Computed values

At the r²SCAN+rVV10 level, nickel disilicide in Fm-3m, #225 shows a DOS near E_F (about ±0.2 eV) of 0.272 states/eV per atom, an average Fermi velocity of 6.697 10⁵ m/s, a polycrystalline shear modulus in the Voigt-Reuss-Hill approximation of 59.11 GPa, a Young's modulus E in the Hill approximation of 158.5 GPa, an elastic stiffness c11 of 208.7 GPa and an elastic stiffness c12 of 144.1 GPa. At the PBE level, N2RuW in P63/mmc, #194 shows a DOS near E_F (about ±0.2 eV) of 0.752 states/eV per atom. According to PBEsol, alpha-tungsten diphosphide (uniaxial strain ε = +1.5% along [010]) has a DOS near E_F (about ±0.2 eV) of 0.289 states/eV per atom, an E_strain of 2.868 meV/atom and an axial stress under uniaxial loading (tensile positive) of 4.202 GPa. According to PBEsol, AsBiCd5P2Zn in Amm2, #38 has a DOS near E_F (about ±0.2 eV) of 0.101 states/eV per atom. At the PBE level, SrNbO3 in Cmcm shows a DOS near E_F (about ±0.2 eV) of 0.328 states/eV per atom. At the PBE level, Fe3Ti in P4/mmm, #123 (remark: doubtful) shows a DOS near E_F (about ±0.2 eV) of 0.648 states/eV per atom, an average Fermi velocity of 3.367 10⁵ m/s, a spin polarization around the Fermi energy of -1.37 % and a maximum local spin moment of 2.415 μB. According to PBEsol, PdSi4Ti3 in Pm, #6 (under biaxial strain of -1% in the (001) plane) has a DOS near E_F (about ±0.2 eV) of 0.689 states/eV per atom, an E_strain of 1.704 meV/atom and an average in-plane stress (σ_xx + σ_yy)/2 (tensile > 0) of -1.855 GPa. According to PW91, AgRu3 in Pm-3m, #221 has a DOS near E_F (about ±0.2 eV) of 1.442 states/eV per atom, an average Fermi velocity of 3.505 10⁵ m/s, a spin polarization around the Fermi energy of 17.64 % and a maximum local spin moment of 0.453 μB.